Q: What does r2SCAN with HSE06 band edges give for a hydrogen vacancy in Hg2P2O7·2H2O (space group #2) (2i, frac. coords. 0.42 0.96 0.25, atomic μ fixed by the host's decomposition phases)?
A: The E_f(q = +2, E_F = E_VBM) is 0.22 eV, the E_f(q = 0, E_F = E_VBM) is 1.33 eV and the E_f(q = -1, E_F = E_VBM) is 3.08 eV.

Task: estimate the r²SCAN result for RhPt (space group R-3m).
Answer: electric field gradient V_zz at Pt 1.45 ×10²¹ V/m² and asymmetry parameter of the electric field gradient at Pt 0.00

Q: What does r2SCAN with HSE06 band edges give for a tungsten-for-antimony substitution in Sr2SmSbO6 (space group #14) (remark: further charges may be stable; 4f levels left out)?
A: The (0/+) level relative to the valence band maximum is 4.28 eV, the (0/+) level's depth below the conduction band minimum is 1.35 eV and the (−/0) level's depth below the conduction band minimum is 0.81 eV.

Task: estimate the r2SCAN + spin-orbit coupling result for electrons in LaRhC2 (space group P41) (remark: The undoped crystal's own electrons and holes change the coefficient by 10 μV/K or more up to 10²⁰ per cm³ at 300 K, up to 10²¹ at 600 K and up to 10²¹ at 900 K, and the second set's often at heavier doping and lower temperature too. Those values, of which some even have their sign reversed, hang on the gap, and on giving electrons and holes the same relaxation time. r2SCAN can close a real gap. HSE06 gives these bands a gap of 0.19 eV).
Answer: Seebeck coefficient at 900 K and a carrier concentration of 1e+20 cm⁻³ -3 μV K⁻¹

Q: What does r2SCAN + spin-orbit coupling give for MnPd5P (space group #123)?
A: The orbital moment μ_L of Mn for spins parallel to the c axis is 0.014 μB and the Mn orbital magnetic moment (spin quantization axis along a) is 0.014 μB.

Task: estimate the r²SCAN result for the 193Ir Mössbauer spectrum of Ra3Ir(CN)3 (space group P63/m).
Answer: quadrupole splitting ΔE_Q of Ir 5.06 mm/s, electric field gradient V_zz at Ir 32.8 ×10²¹ V/m² and asymmetry parameter of the electric field gradient at Ir 0.00

Q: What does r2SCAN+U give for KNiCoF6 (space group C2)?
A: The formation energy from the elements is -2.43 eV per atom.

Task: estimate the r²SCAN result for HfCoNiPt (space group #47).
Answer: electric field gradient V_zz at Ni 0.13 ×10²¹ V/m², Ni quadrupolar coupling constant C_Q (absolute value) 0.524 MHz and highest pure quadrupole resonance frequency of nickel 0.289 MHz

Q: What does r²SCAN give for Pd5PtAu6 (space group #71)?
A: The electric field gradient V_zz at Pt is -6.61 ×10²¹ V/m² and the asymmetry parameter of the electric field gradient at Pt is 0.01.

Task: estimate the r2SCAN+rVV10 result for a film of cubic ZnTe(100) on orthorhombic Ba3P4(110).
Answer: work of separation W_sep 0.70 J/m2 and interfacial dipole energy 2.46 eV

Q: What does r²SCAN give for CuBSe2 (space group #12) (evaluated at temperature T = 300 K)?
A: The median relaxation time τ of the heat carriers in the most thermally resistive direction is 4.5 ps.

Q: What does r²SCAN give for NaAlSi3O8 (space group P-1) (at 300 K)?
A: The 50% thermal conductivity accumulation frequency is 143 1/cm.

Task: estimate the r²SCAN result for MgRh2IrB (space group #123).
Answer: B quadrupolar coupling constant C_Q (absolute value) 0.336 MHz and highest pure quadrupole resonance frequency of boron 0.168 MHz

Task: estimate the HSE06 + spin-orbit coupling result for holes in beta-InSe (space group P63/mmc).
Answer: Seebeck coefficient at 300 K and a carrier concentration of 1e+21 cm⁻³ 24 μV K⁻¹

Q: What does r2SCAN+rVV10 give for ZnInGeAs3 (space group #8)?
A: The root-mean-square displacement of Zn along one axis at 0 K is 0.048 Å, the root-mean-square displacement of In along one axis at 0 K is 0.041 Å, the root-mean-square displacement of Ge along one axis at 0 K is 0.042 Å and the root-mean-square displacement of As along one axis at 0 K is 0.042 Å.

Task: estimate the r²SCAN result for the 197Au Mössbauer spectrum of PtAu2Sn2Sb2 (space group #12).
Answer: quadrupole splitting ΔE_Q of Au 0.60 mm/s, electric field gradient V_zz at Au 5.50 ×10²¹ V/m² and asymmetry parameter of the electric field gradient at Au 0.42